Calculated properties

PBE0-D3(BJ)/SMD//B3LYP-D4 with no outer waters and a literature proton hydration energy run on acid dissociation equilibrium [Ru(NH3)3(H2O)3]³⁺ ⇌ [Ru(NH3)3(OH)(H2O)2]²⁺ + H⁺ in water (remark: the same calculation in ωB97M-V/SMD missed its lab check; the method's mean absolute error on like measurements is 4.1 log units) finished: pKa (25 °C) = -1.7
ωB97M-V/SMD//B3LYP-D4 with no outer waters and a literature proton hydration energy run on H⁺ release from aqueous [NiF(H2O)5]⁺ to form dissolved [NiF(OH)(H2O)4] (remark: this method missed its lab check; the method's mean absolute error on like measurements is 4.1 log units) finished: pKa (25 °C) = 10.9, ΔG° of reaction at 25 °C = 62.3 kJ mol⁻¹